Simulation summary

Au2InBi2 (space group P63/mmc), at 8 GPa; LAK; electronic DOS in a window of about ±0.2 eV centered on the Fermi energy: 0.307 states/eV per atom
Ti2IrAl5 (space group C2/m); TM; electronic DOS in a window of about ±0.2 eV centered on the Fermi energy: 0.516 states/eV per atom
tetragonal Gd1 Pd1 Sn2 (space group P4/nmm, no. 129); PBEsol; electronic DOS in a window of about ±0.2 eV centered on the Fermi energy: 0.601 states/eV per atom; spin polarisation near the Fermi level: -15.38 %; maximum local spin moment: 6.815 μB
monoclinic Nb2 Ti3 V2 (space group C2/m, no. 12); HSE06; electronic DOS in a window of about ±0.2 eV centered on the Fermi energy: 0.805 states/eV per atom
rhombohedral Ba1 Ga1 Pd2 (space group R-3m, no. 166), biaxially strained by -1.5% in the (0001) plane; r2SCAN; electronic DOS in a window of about ±0.2 eV centered on the Fermi energy: 0.452 states/eV per atom; average electron speed at the Fermi level: 5.289 10⁵ m/s; E_strain: 4.695 meV atom⁻¹; avg. in-plane stress (+ = tension): -1.963 GPa
tetragonal Co1 Pt2 Sc3 (space group P4/mmm, no. 123), external pressure of 12 GPa; PBEsol+SOC; electronic DOS in a window of about ±0.2 eV centered on the Fermi energy: 0.630 states/eV per atom; magnitude of the largest atomic orbital magnetic moment: 0.026 μB
Nb (niobium metal); BEEF-vdW; electronic DOS in a window of about ±0.2 eV centered on the Fermi energy: 1.603 states/eV per atom; average electron speed at the Fermi level: 5.352 10⁵ m/s
RhSbS (space group Pmn21); PBEsol; electronic DOS in a window of about ±0.2 eV centered on the Fermi energy: 0.050 states/eV per atom
tetragonal PbS2 (lead(IV) sulfide) (space group P4/nmm, no. 129); PBEsol+SOC; electronic DOS in a window of about ±0.2 eV centered on the Fermi energy: 0.611 states/eV per atom
orthorhombic Co1 Pt3 Sc4 (space group Pmm2, no. 25); PBEsol; electronic DOS in a window of about ±0.2 eV centered on the Fermi energy: 0.818 states/eV per atom; spin polarisation near the Fermi level: -0.30 %
tetragonal Al2 Ni5 Pd1 (space group I4/mmm, no. 139); PBEsol; electronic DOS in a window of about ±0.2 eV centered on the Fermi energy: 0.877 states/eV per atom; spin polarisation near the Fermi level: -40.31 %; maximum local spin moment: 0.287 μB
tetragonal Cu3 Ni4 Zn1 (space group I4/mmm, no. 139), biaxially strained by -2.4% in the (100) plane; LAK (remark: doubtful: the average over energy may be far from the value at the Fermi level itself, and can even change the other way); electronic DOS in a window of about ±0.2 eV centered on the Fermi energy: 1.090 states/eV per atom
BaNiGe2 (space group Cmcm), on the lattice of BaNiSn2; r2SCAN; electronic DOS in a window of about ±0.2 eV centered on the Fermi energy: 0.687 states/eV per atom
monoclinic B1 C1 Si2 Ti6 (space group C2/m, no. 12), biaxially strained by +1% in the (001) plane; r2SCAN; electronic DOS in a window of about ±0.2 eV centered on the Fermi energy: 0.621 states/eV per atom; E_strain: 2.505 meV atom⁻¹; avg. in-plane stress (+ = tension): 2.928 GPa
hexagonal ScTe (scandium monotelluride) (space group P63/mmc, no. 194), biaxially strained by -1% in the (0001) plane; r2SCAN; electronic DOS in a window of about ±0.2 eV centered on the Fermi energy: 0.595 states/eV per atom; E_strain: 1.349 meV atom⁻¹; avg. in-plane stress (+ = tension): -0.876 GPa
NdCuIn3 (space group I4mm); LDA+U; electronic DOS in a window of about ±0.2 eV centered on the Fermi energy: 0.294 states/eV per atom; spin polarisation near the Fermi level: -3.56 %; maximum local spin moment: 3.065 μB
tetragonal Mn1 Mo2 (space group I4/mmm, no. 139); TPSS (remark: not the ground state); electronic DOS in a window of about ±0.2 eV centered on the Fermi energy: 1.140 states/eV per atom; average electron speed at the Fermi level: 3.243 10⁵ m/s; spin polarisation near the Fermi level: 50.18 %; maximum local spin moment: 2.182 μB
monoclinic Cr4 Mo3 (space group C2/m, no. 12); LDA; electronic DOS in a window of about ±0.2 eV centered on the Fermi energy: 0.775 states/eV per atom
tetragonal Au4 W1 (space group I4/mmm, no. 139); r2SCAN (remark: doubtful); electronic DOS in a window of about ±0.2 eV centered on the Fermi energy: 0.457 states/eV per atom
tetragonal Al3 Cu2 Pd1 (space group P4/mmm, no. 123); revTPSS; electronic DOS in a window of about ±0.2 eV centered on the Fermi energy: 0.240 states/eV per atom
tetragonal Cu3 Nb2 (space group I4/mmm, no. 139); LDA; electronic DOS in a window of about ±0.2 eV centered on the Fermi energy: 0.690 states/eV per atom
hexagonal Al2 Hf6 Pt1 (space group P-62m, no. 189), under uniaxial strain of +1.6% in the [1-100] direction; r2SCAN; electronic DOS in a window of about ±0.2 eV centered on the Fermi energy: 0.730 states/eV per atom; E_strain: 2.610 meV atom⁻¹; uniaxial stress σ (positive in tension): 2.596 GPa
cubic Co1 V1 (space group Pm-3m, no. 221), under uniaxial strain of +3% in the [111] direction; WC; electronic DOS in a window of about ±0.2 eV centered on the Fermi energy: 1.061 states/eV per atom; average electron speed at the Fermi level: 2.594 10⁵ m/s; spin polarisation near the Fermi level: 68.41 %; maximum local spin moment: 1.193 μB
Nb2Fe3Pt3 (space group Pmmm); r2SCAN; electronic DOS in a window of about ±0.2 eV centered on the Fermi energy: 0.503 states/eV per atom; spin polarisation near the Fermi level: -58.13 %; maximum local spin moment: 2.754 μB